DFT results

formula  space group  case  theory  remark  result
c-In₂O₃  -  gallium replacing indium complexed with molybdenum replacing indium, S = 1/2 center of charge +2 and roughly C1 symmetry, on one In site coordinated by 6 O at 2.19 Å on average and another by 6 O at 2.19 Å on average  HSE06  -  integrated spin density summed over all Ga sites 0.00 electrons; integrated spin density summed over all In sites 0.03 electrons; integrated spin density summed over all Mo sites 0.82 electrons; integrated spin density summed over all O sites 0.15 electrons
hydrogen-terminated silicon (100)-(2×1) with singly capped dimer atoms and 1.7 × 10¹⁴ cm⁻² of bromine in place of hydrogen  -  recoil ejection of SiBr from the surface, kick along the outward normal to the group SiBr as a whole, which has 3 Si-Si bonds to the surface and whose Si lies 2.08 Å below the highest atom, 1.18 nm² cell at 0 K, one trajectory after a recoil of 19.06 eV, the departing fragment being the kicked atoms with any ligands that hung on them, less any that have broken away  r2SCAN molecular dynamics  -  F_restore on the departing fragment, t = 9.02 fs 3.37 eV/Å; F_restore on the departing fragment, t = 18.4 fs 4.54 eV/Å; F_restore on the departing fragment, t = 28.02 fs 3.91 eV/Å; F_restore on the departing fragment, t = 37.97 fs 2.72 eV/Å; F_restore on the departing fragment, t = 50.03 fs 1.76 eV/Å; F_restore on the departing fragment, t = 60.82 fs 1.80 eV/Å
GaAlSb₂  No. 115  manganese in an interstitial position, ordered phase of the alloy  HSE06  a lower state may be missing; a further charge may be stable; this method missed its lab check  highest stable charge state 2 e; lowest stable charge state 0.00 e
α-quartz GeO₂  No. 152  hafnium replacing germanium, total magnetic moment 1 μB for q = +1 and 0 μB for q = 0  HISS  such values missed their lab check  energy of the effective phonon mode at charge +1, 1D configuration coordinate for the +1/0 transition 25 meV; ΔE_rel at q = 0, initial geometry q = +1 1.61 eV; SHR in charge state 0, from the geometry of charge state +1 42; energy of the effective phonon mode at charge 0, 1D configuration coordinate for the +1/0 transition 34 meV; emission linewidth at 0 K for electron capture by the +1 charge state 0.60 eV